First-principles data

[HSE06] a Si vacancy near the interface of SiO2 on 4H-SiC(1-100), 2.8 Å into the 4H-SiC from interface 1, at a site bonded to 4 C (remark: one site in one model): total spin magnetization in charge state -2 = 2 μB, R_min(C-C) across the vacancy (charge -2) = 3.28 Å, highest Hirshfeld atomic spin density, on C, q = -2 = 0.55 μB